Compound & Space group & Case & Functional & Remark & Surface energy γ [J m⁻²] \\
\hline
gamma-manganese(IV) oxide & C2/m & (001) facet, t$_{film}$ = 15.0 Å & DFT (LDA) & not the ground state; doubtful: it includes the strain energy of another functional's geometry & 1.02 \\
2H-copper aluminum dioxide & P6$_3$/mmc & (10-10) facet, t$_{film}$ = 9.9 Å & PET-OMAD-S (machine-learned potential) & - & 1.03 \\
ScAlTa$_2$O$_8$ & Cmmm & (100) facet, t$_{film}$ = 9.7 Å & HSEsol & doubtful: it includes the strain energy of another functional's geometry & 2.57 \\
Be$_2$SnGeP$_4$ & I-4 & (100) facet, t$_{film}$ = 5.3 Å & vdW-DF2 & doubtful: it includes the strain energy of another functional's geometry & 0.99 \\